First-principles data

| formula | symmetry | case | theory | remark | net magnetization [Bohr magnetons per atom] |
|---|---|---|---|---|---|
| MnK2I5Cl | I4mm | - | HSE06 | - | 0.33 |
| MnC2O6 | R-3 | two-dimensional crystal, 1L | LDA | - | 0.33 |
| Hf2MoTi2S5Se5 | Cm | - | rVV10 | - | 0.11 |
| PuOsB4 | Cmmm | - | PBEsol+SOC | not the ground state | 0.64 |